Computed values

1. orthorhombic ZnTl2KF5 (space group Immm): r2SCAN + SOC r2SCAN-calculated gap including spin-orbit effects 3.49 eV
2. orthorhombic AuTe2I (space group Pmma): r2SCAN+rVV10 mean Bader charge on gold atoms -0.22 e, mean Bader charge on tellurium atoms 0.33 e, mean Bader charge on iodine atoms -0.45 e
3. orthorhombic Cd3Dy (space group Cmcm): r²SCAN ρλ product along the least favorable axis 20.8 ×10⁻¹⁶ Ω m²
4. monoclinic BiDyK2S4 (space group P2/m): r2SCAN+rVV10 valence-band separation Ev1 − Ev2 0.51 eV